Simulation summary

Q: What does PBEsol ΔSCF on HSE06 geometries give for an O atom (bonded to 2 Al at 1.82 to 1.90 Å and 1 Ga at 1.90 Å; 1.0 Å into the amorphous Al2O3 from the interface at the Ga face (0001) of GaN) in a stack of Al2O3/GaN(0001) (remark: atoms' shifts narrowly missed their lab check; one small model of the interface; the glass has partly ordered)?
A: The O 1s chemical shift from the average binding energy in the bulk-like region of the amorphous Al2O3 is -0.51 eV, the O 1s binding-energy shift in the initial-state approximation, referenced to the mean line inside the amorphous Al2O3 layer is 0.12 eV and the final-state contribution to the O 1s core-level shift relative to the mean line inside the amorphous Al2O3 is -0.63 eV.